Calculated properties

| crystal | symmetry | system | method | IP [eV] |
|---|---|---|---|---|
| orthorhombic indium monoiodide (InI) | Cmcm | (100) surface, slab thickness = 9.5 Å | PBE0@PBE | 5.91 |